Task: estimate the HSE06 hybrid DFT result for MgTaSb (P4/nmm) (on the lattice of MgHfSb).
Answer: calculated band gap 0.00 eV

Q: What does HISS give for Rh$_{2}$ZnAl (Fm-3m) (-1% uniaxial strain along [001])?
A: The calculated band gap is 0.00 eV.

Task: estimate the HSE06 hybrid DFT result for MgCdZnO3 (P3m1) (at 15 GPa).
Answer: calculated band gap 1.96 eV

Task: estimate the GGA-PBEsol result for RuPSe (P21/c) (at 12 GPa).
Answer: calculated band gap 0.35 eV

Task: estimate the r2SCAN meta-GGA result for HfMnAu$_{4}$ (C2/m) (+1.5% shear strain between [010] and [100]).
Answer: calculated band gap 0.00 eV

Q: What does HSE06 hybrid DFT give for CaHfCu$_{4}$Al$_{2}$ (P-6m2)?
A: The calculated band gap is 0.00 eV.

Task: estimate the DSH result for NaHf$_{2}$N$_{3}$ (P-3m1).
Answer: calculated band gap 3.24 eV

Task: estimate the HSE06 hybrid DFT result for SrCa$_{3}$Cl$_{4}$Br$_{4}$ (Cm).
Answer: calculated band gap 6.19 eV